Calculated properties

Calculations on cubic SrAcZn2 (Fm-3m, #225) with r2SCAN yield an actinium 6d occupation number per atom of 3.2, an occupied Ac 6d band centre relative to EF of -1.65 eV, an actinium 5f occupation number per atom of 0.5, an occupied Ac 5f band centre relative to EF of -1.40 eV, a zinc 3d occupation number per atom of 10 and an occupied Zn 3d band centre relative to EF of -7.20 eV.
Calculations on Mn4SiSb2 (I4/mcm) with r2SCAN yield an antimony 5p occupation number per atom of 3.8 and an occupied Sb 5p band centre relative to EF of -3.53 eV.
With r²SCAN+rVV10, we obtain for rhombohedral RbNa2SbBr6 (R3, #146) a mean Bader effective charge QB of Rb of 0.86 e, a mean Bader effective charge QB of Na of 0.87 e, a mean Bader effective charge QB of Sb of 1.45 e and a mean Bader effective charge QB of Br of -0.68 e.
Calculations on orthorhombic Y3IrPtAl2Sn2 (Amm2, #38) with r2SCAN yield an aluminum electric field gradient (Vzz) of -2.95 ×10²¹ V/m², an Al quadrupolar asymmetry parameter ηQ of 0.40, a modulus of the aluminum nuclear quadrupole coupling e²Qq/h of 10.4 MHz, a position of the highest-frequency peak in the aluminum NQR spectrum of 3.04 MHz, a tin electric field gradient (Vzz) of -15.7 ×10²¹ V/m² and a Sn quadrupolar asymmetry parameter ηQ of 0.28.
With r²SCAN+rVV10, we obtain for La2FeC (Immm) a carbon 2p occupation number per atom of 3.3 and an occupied C 2p band centre relative to EF of -3.01 eV.
With r2SCAN, we obtain for tetragonal HfZr2Ni2 (P4/mbm, #127) a formation enthalpy of -0.32 eV/atom.
With r2SCAN, we obtain for triclinic C13H10CdFNO5 (P-1, #2) a band gap Eg neglecting spin-orbit coupling (r2SCAN) of 3.50 eV.
With r2SCAN, we obtain for rhombohedral Pd12Cu6Sn (R-3, #148) a Pd 4d projected DOS at the Fermi level (states/eV per Pd atom) of 0.62, a Cu 3d projected DOS at the Fermi level (states/eV per Cu atom) of 0.16, a Sn 5s projected DOS at the Fermi level (states/eV per Sn atom) of 0.074 and a Sn 5p projected DOS at the Fermi level (states/eV per Sn atom) of 0.30.
Calculations on CaEuTe2 (R-3m) with HSE06 yield a theoretical bandgap of 1.31 eV.
Calculations on rhombohedral CuIn4SbS8 (R3m, #160) with r2SCAN yield an interband part of Im ε(ω) at a photon energy of 3 eV of 6.0 and an interband part of Im ε(ω) at a photon energy of 5 eV of 11.
With r2SCAN, we obtain for cubic Ni2MnSi (Fm-3m, #225) a site-resolved magnetic moment (Ni) of 0.33 Bohr magnetons and a site-resolved magnetic moment (Mn) of 3.58 Bohr magnetons.
With r2SCAN, we obtain for orthorhombic Y2Cu2O5 (Pnma, #62) a C44 of 41.2 GPa, a C55 of 55.8 GPa and a C66 of 44.2 GPa.
Calculations on orthorhombic SrLaRh2O6 (Imm2, #44) with r2SCAN yield a volume per atom of 12.3 Å³ per atom.
With r2SCAN, we obtain for rhombohedral Mg4Pt2Cu (R-3m, #166) a mean Bader effective charge QB of Mg of 1.56 e, a mean Bader effective charge QB of Pt of -2.84 e and a mean Bader effective charge QB of Cu of -0.58 e.
Calculations on triclinic C17H19IN2O (P-1, #2) with r²SCAN+rVV10 yield a CBM effective mass of 2.70 m₀.
With r2SCAN, we obtain for hexagonal La3Pd2ZnIn3 (P-62m, #189) a lanthanum 5d occupation number per atom of 2.1, an occupied La 5d band centre relative to EF of -2.17 eV, a lanthanum 4f occupation number per atom of 0.2, an occupied La 4f band centre relative to EF of -1.60 eV, a palladium 4d occupation number per atom of 9.2 and an occupied Pd 4d band centre relative to EF of -3.21 eV.